Calculated properties

magnesium mercury oxide (MgHgO$_{2}$) [R-3m]
functional: DFT (r2SCAN)
modulus of rigidity (G): 29 GPa
E-modulus: 81 GPa

Li5Sr3Ag2 [P4/mbm]
functional: r2SCAN, harmonic
lowest Γ-point optical phonon frequency (r2SCAN, negative if imaginary): 30 cm-1
ω$_{max}$(Γ) (r2SCAN, no LO-TO splitting): 338 cm-1
lowest r2SCAN vibrational frequency among modes that double the unit cell (negative for an imaginary mode): 20 cm-1
r2SCAN imaginary soft-mode frequency (most negative value, 0 if none): 0 cm-1
maximum phonon frequency (r2SCAN): 339 cm-1
mode-averaged phonon frequency ω$_{avg}$ from the r2SCAN meta-GGA: 158 cm-1

GdZnGe [P63/mmc]
functional: DFT (r2SCAN)
theoretical density: 7.93 g/cc
E$_{compound}$ − E$_{competing}$ phases: -69 meV atom⁻¹
cohesive energy: 3.86 eV atom⁻¹
total DOS at the Fermi energy: 0.16 per eV per atom

disodium trititanate [P2$_{1}$/m]
functional: hybrid DFT (HSE06)
calculated smallest direct gap: 4.84 eV
lab value: optical gap = 3.7 eV (pristine, undoped, UV-vis diffuse reflectance)